Simulation summary

crystal; case; method; remark; result
Ga₂O₃ in the amorphous phase; "O atom (bonded to 3 Ga; to 4 Ga without the defect; 2.17 Å from the defect) at an O vacancy (charge 0; the missing O was bonded to 3 Ga; nearest metals Ga at 1.5 Å, Ga at 1.6 Å, Ga at 2.2 Å, Ga at 3.4 Å and Ga at 3.5 Å)"; DFT-r2SCAN; "such values missed their lab check; a learned potential made the glass"; "quadrupole coupling C_Q of ¹⁷O 5.37 MHz; field-gradient asymmetry η 0.53"
amorphous 4:2:3 indium-gallium-zinc oxide; O atom (bonded to 2 In, 1 Ga and 1 Zn at 1.89 to 2.32 Å), defect-free, melt-quenched sample 2; r²SCAN with semicore states; "such values missed their lab check; a learned potential made the glass"; quadrupole coupling C_Q of ¹⁷O -3.43 MHz
amorphous InGaZnO4 of low density (5.24 g/cm³); O atom (bonded to 1 In, 1 Ga and 1 Zn at 1.80 to 2.05 Å), defect-free, quenched sample 4; DFT-r2SCAN; "such values missed their lab check; a learned potential made the glass"; "quadrupole coupling C_Q of ¹⁷O -5.37 MHz; field-gradient asymmetry η 0.69"
amorphous 4:1:1 indium-gallium-zinc oxide; "O atom (bonded to 4 In; 2.71 Å from the defect) at an O vacancy holding two H (charge 0; as two H on metals; the missing O was bonded to 3 In and 1 Zn; nearest metals In at 2.1 Å, In at 2.1 Å, In at 2.1 Å, In at 3.3 Å and In at 3.8 Å)"; HSE06 on r²SCAN geometries; "such values missed their lab check; a learned potential made the glass; includes a lasting rearrangement of the glass; the sign means little, as η is near 1"; quadrupole coupling C_Q of ¹⁷O 2.64 MHz
amorphous oxide of In and Ga in the atomic ratio 3:1; "O atom (bonded to 2 In and 1 Ga; 3.23 Å from the defect) at an O vacancy (charge 0; the missing O was bonded to 3 In; nearest metals In at 1.8 Å, In at 2.2 Å, In at 2.3 Å, In at 2.8 Å and Ga at 3.8 Å)"; LAK on r²SCAN geometries; "such values missed their lab check; a learned potential made the glass"; quadrupole coupling C_Q of ¹⁷O 4.52 MHz
amorphous 1:3:2 indium-gallium-zinc oxide; "O atom (bonded to 2 Ga and 2 Zn; 3.81 Å from the defect) at interstitial H (charge -1; as a hydroxyl; nearest metals Ga at 2.4 Å, Zn at 2.5 Å, In at 3.1 Å, Ga at 3.4 Å and Zn at 3.7 Å)"; DFT-r2SCAN; "such values missed their lab check; a learned potential made the glass; it may ionize in a larger cell; metals trap two of the electrons, and in HSE06 such forms are almost never as stable as charge +1"; "quadrupole coupling C_Q of ¹⁷O 3.01 MHz; field-gradient asymmetry η 0.66"
amorphous In-Zn oxide (In:Zn = 1:3); "O atom (bonded to 2 In and 2 Zn; 3.97 Å from the defect) at interstitial H (charge -1; as a hydroxyl; nearest metals Zn at 2.4 Å, In at 2.5 Å, Zn at 2.6 Å, In at 2.6 Å and Zn at 2.8 Å)"; HSE06 on r²SCAN geometries; "such values missed their lab check; a learned potential made the glass; metals trap two of the electrons, and in HSE06 such forms are almost never as stable as charge +1; includes a lasting rearrangement of the glass"; quadrupole coupling C_Q of ¹⁷O 3.01 MHz
amorphous 10:1:1 indium-gallium-zinc oxide; "O atom (bonded to 3 In; to 3 In and 1 Zn without the defect; 2.61 Å from the defect) at an O vacancy (charge +2; the missing O was bonded to 3 In; nearest metals In at 1.9 Å, In at 2.2 Å, In at 2.6 Å, In at 3.5 Å and In at 3.7 Å)"; HSE06 on r²SCAN geometries; "such values missed their lab check; a learned potential made the glass; the structure isn't a minimum in HSE06; includes a lasting rearrangement of the glass"; quadrupole coupling C_Q of ¹⁷O 5.05 MHz
amorphous oxide of In and Ga in the atomic ratio 1:1; "O atom (bonded to 3 In and 1 Ga; 3.98 Å from the defect) at interstitial H (charge -1; as H on metal; nearest metals In at 1.7 Å, In at 2.0 Å, Ga at 3.2 Å, Ga at 3.5 Å and In at 3.5 Å)"; LAK on r²SCAN geometries; "such values missed their lab check; a learned potential made the glass; usually not the lowest form at this charge; includes a lasting rearrangement of the glass"; quadrupole coupling C_Q of ¹⁷O -1.59 MHz
amorphous 2:2:1 indium-gallium-zinc oxide; O atom (bonded to 1 In and 2 Ga at 1.84 to 2.09 Å), defect-free, melt-quenched sample 2; r²SCAN with semicore states; "such values missed their lab check; a learned potential made the glass"; quadrupole coupling C_Q of ¹⁷O 6.12 MHz
amorphous 2:1:1 indium-gallium-zinc oxide; O atom (bonded to 3 In and 1 Zn at 1.93 to 2.49 Å), defect-free, melt-quenched sample 2; r²SCAN with semicore states; "such values missed their lab check; a learned potential made the glass"; quadrupole coupling C_Q of ¹⁷O 1.74 MHz
amorphous 1:2:1 indium-gallium-zinc oxide; "O atom (bonded to 1 In and 2 Ga; 2.85 Å from the defect) at interstitial H (charge -1; as H on metal; nearest metals Zn at 1.8 Å, In at 1.9 Å, Zn at 2.8 Å, Ga at 3.0 Å and Zn at 3.2 Å)"; LAK on r²SCAN geometries; "such values missed their lab check; a learned potential made the glass; usually not the lowest form at this charge; includes a lasting rearrangement of the glass"; quadrupole coupling C_Q of ¹⁷O 4.92 MHz
amorphous 2:1:2 indium-gallium-zinc oxide; O atom (bonded to 2 In and 1 Zn at 1.89 to 2.12 Å), defect-free, melt-quenched sample 1; LAK on r²SCAN geometries; "such values missed their lab check; a learned potential made the glass"; quadrupole coupling C_Q of ¹⁷O 5.22 MHz
amorphous 3:1:2 indium-gallium-zinc oxide; O atom (bonded to 2 In and 2 Zn at 1.93 to 2.14 Å), defect-free, melt-quenched sample 5; DFT-r2SCAN; "such values missed their lab check; a learned potential made the glass"; "quadrupole coupling C_Q of ¹⁷O 2.17 MHz; field-gradient asymmetry η 0.33"
amorphous oxide of Ga and Zn in the atomic ratio 5:1; "O atom (bonded to 3 Ga; 2.89 Å from the defect) at interstitial H (charge -1; as H on metal; nearest metals Ga at 1.6 Å, Ga at 2.1 Å, Ga at 3.0 Å, Ga at 3.1 Å and Zn at 3.3 Å)"; HSE06 on r²SCAN geometries; "such values missed their lab check; a learned potential made the glass; usually not the lowest form at this charge; includes a lasting rearrangement of the glass"; quadrupole coupling C_Q of ¹⁷O 5.25 MHz
amorphous 1:1:2 indium-gallium-zinc oxide; O atom (bonded to 2 In, 1 Ga and 1 Zn at 1.86 to 2.28 Å), defect-free, melt-quenched sample 4; DFT-r2SCAN; "such values missed their lab check; a learned potential made the glass"; "quadrupole coupling C_Q of ¹⁷O -4.03 MHz; field-gradient asymmetry η 0.69"
amorphous oxide of In and Zn in the atomic ratio 1:1; O atom (bonded to 2 In and 2 Zn at 1.92 to 2.44 Å), defect-free, melt-quenched sample 2; DFT-r2SCAN; "such values missed their lab check; a learned potential made the glass"; "quadrupole coupling C_Q of ¹⁷O -1.22 MHz; field-gradient asymmetry η 0.60"
amorphous 1:1:4 indium-gallium-zinc oxide; "O atom (bonded to 1 Ga and 3 Zn; 2.70 Å from the defect) at an O vacancy (charge 0; the missing O was bonded to 1 In, 1 Ga and 2 Zn; nearest metals Ga at 1.6 Å, Zn at 1.7 Å, In at 2.4 Å, Zn at 2.6 Å and Zn at 3.3 Å)"; LAK on r²SCAN geometries; "such values missed their lab check; a learned potential made the glass"; quadrupole coupling C_Q of ¹⁷O -1.81 MHz
amorphous oxide of In and Ga in the atomic ratio 1:5; "O atom (of a hydroxyl; neighbours Ga at 1.97 Å (which has 6 O), In at 2.21 Å (5 O), In at 2.63 Å (5 O); H at 0.992 Å; 0.99 Å from the defect) at interstitial H (charge -1; as a hydroxyl; nearest metals Ga at 2.4 Å, Ga at 2.4 Å, In at 2.5 Å, In at 2.6 Å and Ga at 3.0 Å)"; LAK on r²SCAN geometries; "such values missed their lab check; a learned potential made the glass; metals trap two of the electrons, and in HSE06 such forms are almost never as stable as charge +1"; "quadrupole coupling C_Q of ¹⁷O -4.32 MHz; field-gradient asymmetry η 0.40"